First-principles data

HfZrO4 [Pc], Mg on Hf's site next to a vacancy of O, polar orthorhombic phase, Hf and Zr in alternate (001) planes, charge -2, on the O site with 2 Hf at 2.13 to 2.25 Å and 2 Zr at 2.13 to 2.26 Å by r2SCAN meta-GGA (remark: such values missed their lab check) -> O 1s initial-state CLS (binding-energy scale, perfect-crystal reference) of one atom at a distance of 3.2 Å from the defect centre -0.62 eV, O 1s initial-state CLS (binding-energy scale, perfect-crystal reference) of one atom at a distance of 3.3 Å from the defect centre -0.11 eV, O 1s initial-state CLS (binding-energy scale, perfect-crystal reference) of one atom at a distance of 3.5 Å from the defect centre -0.25 eV, O 1s initial-state CLS (binding-energy scale, perfect-crystal reference) of one atom at a distance of 3.7 Å from the defect centre -0.19 eV, O 1s initial-state CLS (binding-energy scale, perfect-crystal reference) of one atom at a distance of 4.3 Å from the defect centre -0.34 eV
low quartz (silicon(IV) oxide), P_{Si}–S_{O}, q = +1 by r2SCAN meta-GGA (remark: such values missed their lab check) -> oxygen 1s initial-state core-level shift (CLS) in binding energy with respect to the pristine crystal, for the one atom with the lower value among 2 inequivalent types 2.1 Å from the center of the defect 2.29 eV, initial-state chemical shift of the oxygen 1s binding energy, referenced to the perfect lattice, for the atom with the higher value of 2 distinct kinds lying 2.1 Å from the centre of the defect 2.37 eV, O 1s initial-state CLS (binding-energy scale, perfect-crystal reference) of one atom at a distance of 2.2 Å from the defect centre 2.49 eV, Si 2p initial-state CLS (binding-energy scale, perfect-crystal reference) of one atom at a distance of 2.7 Å from the defect centre 1.13 eV, Si 2p initial-state CLS (binding-energy scale, perfect-crystal reference) of one atom at a distance of 3.1 Å from the defect centre 1.32 eV, O 1s initial-state CLS (binding-energy scale, perfect-crystal reference) of one atom at a distance of 3.1 Å from the defect centre 0.98 eV
monoclinic hafnium dioxide, Al_{Hf}–Sn_{Hf}, q = -1 by r2SCAN meta-GGA (remark: such values missed their lab check) -> initial-state chemical shift of the oxygen 1s binding energy, referenced to the perfect lattice, for the atom with the higher value of 2 distinct kinds lying 3.1 Å from the centre of the defect -0.08 eV, O 1s initial-state CLS (binding-energy scale, perfect-crystal reference) of one atom at a distance of 3.2 Å from the defect centre -0.86 eV, O 1s initial-state CLS (binding-energy scale, perfect-crystal reference) of one atom at a distance of 3.4 Å from the defect centre -0.46 eV, O 1s initial-state CLS (binding-energy scale, perfect-crystal reference) of one atom at a distance of 3.9 Å from the defect centre -0.33 eV, oxygen 1s initial-state core-level shift (CLS) in binding energy with respect to the pristine crystal, for the one atom with the lower value among 2 inequivalent types 4.0 Å from the center of the defect -0.54 eV, initial-state chemical shift of the oxygen 1s binding energy, referenced to the perfect lattice, for the atom with the higher value of 2 distinct kinds lying 4.0 Å from the centre of the defect -0.17 eV
alpha-aluminium oxide [R3̄c, No. 167], Sn_{Al}, q = +1 by r2SCAN meta-GGA (remark: such values missed their lab check) -> mean initial-state O 1s binding energy shift of 3 atoms at 2.0 Å from the defect centre, relative to the pristine crystal 1.14 eV, mean initial-state O 1s binding energy shift of 3 atoms at 2.1 Å from the defect centre, relative to the pristine crystal 0.91 eV, mean initial-state O 1s binding energy shift of 3 atoms at 3.2 Å from the defect centre, relative to the pristine crystal 0.45 eV